DFT results

HSE06 on r²SCAN geometries run on a-InGaZnO4, O atom (bonded to 2 In and 1 Ga; 3.01 Å from the defect) at an O vacancy holding two H (charge 0; as two H on metals; the missing O was bonded to 3 In and 1 Zn; nearest metals In at 1.8 Å, Zn at 2.0 Å, In at 2.2 Å, In at 2.6 Å and Ga at 3.5 Å) (remark: such values missed their lab check; a learned potential made the glass; includes a lasting rearrangement of the glass) finished: electric quadrupole coupling constant C_Q of the O-17 nucleus = 6.15 MHz